DFT results

monoclinic Cu3Sm2O6 (C2/m)
functional: r2SCAN+U
E_form: -2.14 eV atom⁻¹

8H-carborundum (P6_3mc)
functional: r2SCANh
E_form: -0.32 eV atom⁻¹
observed: SiC (β, cubic, F-43m): formation enthalpy -65.3 kJ/mol (298 K)

Li4Mn(PO4)P (P-421m)
functional: HSE
E_form: -2.00 eV atom⁻¹

rutile TiO2 (P42/mnm)
functional: r2SCAN+U
E_form: -3.29 eV atom⁻¹
observed: formation enthalpy -945 kJ/mol (rutile, 298 K)

monoclinic Cr2Tm2O7 (Cm)
functional: r2SCAN+U
E_form: -2.95 eV atom⁻¹

oP10-chromium tetraboride
functional: r²SCAN
E_form: -0.27 eV atom⁻¹

monoclinic Zr3Se5 (P2_1)
functional: r2SCAN+rVV10
E_form: -1.59 eV atom⁻¹

trigonal Mo4MnCoNiB7N7SeS7Cl6 (P-3)
functional: r2SCAN+rVV10
E_form: -1.19 eV atom⁻¹